Calculated properties

crystal & space group & case & method & remark & result \\
\hline
2H-WTe$_2$ & - & nanosheet, 3-layer & rev-vdW-DF2 & - & conduction band minimum below the vacuum level 3.9 eV \\
Ca$_3$NAs & Pnma & (001) face, film thickness 6.7 Å & MACE-MPA-0 (machine-learned potential) & - & surface energy per unit area 0.7 J/m² \\
Sn$_2$ZnPt & P$\bar{3}$m1 & - & PET-MAD-S 1.6 (machine-learned potential) & - & average volume per atom 21 A^3/atom \\
anti-CdI2-type Ta$_2$C & - & (10$\bar{1}$0) face, film thickness 13.4 Å & PBEsol & - & work function 3.7 eV \\
ordered BiSbSe$_{1.5}$S$_{1.5}$ & Cm & nanosheet, 1-layer-thick film & PBE0@PBE & doubtful & conduction band minimum below the vacuum level 4.6 eV \\
Ir$_{2}$GaPb(11$\bar{2}$0) slab & #187 & 5.9 Å slab & optB88-vdW & - & theoretical bandgap 0.0 eV \\
Al$_4$CuMn & I422 & $\mathrm{Mn_{Al}}^{0}$, 24 atoms per supercell & PBE & - & mean outward NN displacement Δr around the defect -0.025 Å; maximum host-atom displacement 0.096 Å \\
CsCl-type AuCs & - & (110) face, film thickness 15.5 Å & PBEsol & doubtful: it includes the strain energy of another functional's geometry & surface energy per unit area 0.2 J/m² \\
tetragonal CsHF$_2$ & - & $\mathrm{V_{H}}^{0}$, 32 atoms per supercell & HSE06@PBE & - & theoretical largest spacing between adjacent energy levels near the Fermi level 4.203 eV; theoretical HOMO-LUMO gap 4.201 eV; total spin moment per cell 1 μB; highest spin magnetic moment among all atomic sites 0.376 μB \\
Li2PdO2 & Immm & - & AM05 & - & theoretical bandgap 1.0 eV \\
ordered Mg$_{0.25}$Zn$_{0.75}$S$_{0.5}$Se$_{0.5}$ & Amm2 & - & HSE06@PBE & - & theoretical largest spacing between adjacent energy levels near the Fermi level 2.820 eV; theoretical HOMO-LUMO gap 2.820 eV \\
ordered In$_{0.25}$Ga$_{0.5}$Al$_{0.25}$Sb$_{0.25}$As$_{0.75}$ & Cm & - & PET-OMAD-S (machine-learned potential) & - & Voigt–Reuss–Hill shear modulus 30.47 GPa; VRH-averaged elastic modulus E 77.64 GPa; frequency of the highest optical mode at Γ in the computed cell 338.6 1/cm; alloy formation enthalpy from the Cm parent compounds InGa$_2$AlSb$_4$ and InGa$_2$AlAs$_4$ 1.579 meV/atom; Voigt-Reuss-Hill Poisson ratio ν$_{VRH}$ 0.274; Vickers hardness H$_V$ from an empirical formula 4.600 GPa \\